compound	space group	system	method	result
monoclinic ordered Y₃Ag₂Al₀.₅Ga₀.₅	C2/m	+0.8% (010) biaxial strain	r²SCAN	longest Y–X distance (X = first-shell neighbor) 3.727 angstrom; relative change in the (010) interplanar spacing -0.725 %
orthorhombic Y₃GaO₆ (yttrium gallium oxide)	Cmc2₁	P = 5 GPa	r²SCAN	longest Y–X distance (X = first-shell neighbor) 2.533 angstrom; volume change -3.076 %
monoclinic Y₅Rh₂O₁₂ (yttrium rhodium oxide)	C2/m	P = 4 GPa	r²SCAN	longest Y–X distance (X = first-shell neighbor) 2.375 angstrom; volume change -2.308 %
monoclinic Y₆AsP₄Bi	C2/m	-0.8% axial strain in the [001] direction	r²SCAN	longest Y–X distance (X = first-shell neighbor) 3.040 angstrom; avg. transverse strain ε_T 0.197 %